| Crystal | Space group | Case | Theory | Remark | ΔE_sub [eV] |
|---|---|---|---|---|---|
| BeF2 | P6222 | Ga substituting for Be, 1 in 9 | PBEsol | - | 4.65 |
| TiO₂ (titanium dioxide) | #152 | oxygen-site phosphorus, on 1 of 18 sublattice sites | r2SCAN | - | 5.78 |
| ordered CdS₀.₅Se₀.₅ | #160 | selenium-site phosphorus, on 1 of 7 sublattice sites | PBE+D3 | doubtful: it includes the strain energy of another functional's geometry | 1.95 |
| MoSTe | - | tellurium-site antimony in a sheet, on 1 of 12 sublattice sites | SevenNet-l3i5 (machine-learned potential) | - | 0.25 |
| SnPtSSe₃ | #156 | selenium-site antimony (site 1 of 3), on 1 of 12 sublattice sites | PET-MAD-S 1.6 (machine-learned potential) | doubtful: it includes the strain energy of another functional's geometry | 0.58 |
| TaWMoN₃ | #156 | nitrogen-site phosphorus (next to 3 Mo and 3 Ta), on 1 of 12 sublattice sites | PBE | - | 1.43 |
| RuCuAl₁₂ | #38 | aluminum-site gallium (next to 9 Al and 2 Ru), on 1 of 48 sublattice sites | PBE | doubtful: it includes the strain energy of another functional's geometry | 0.25 |
| TiTaSi₄ | #5 | titanium-site molybdenum, on 1 of 5 sublattice sites | PET-MAD-S 1.6 (machine-learned potential) | - | 1.23 |
| SnC₃O₈ | #5 | carbon-site boron (site 2 of 2), on 1 of 6 sublattice sites | vdW-DF2 | doubtful: it includes the strain energy of another functional's geometry | -3.69 |
| MgZnSe2 | R-3m | Br substituting for Se, 1 in 26 | r2SCAN | doubtful | -0.34 |
| θ-Al₂Cu | #140 | copper-site lithium, on 1 of 8 sublattice sites | PET-OMat-S (machine-learned potential) | - | 0.44 |
| Sb₂S₃ (antimony sulfide) | #12 | sulfur-site phosphorus (3-fold site), on 1 of 18 sublattice sites | PET-OMat-S+D3(BJ) (machine-learned potential) | - | 1.24 |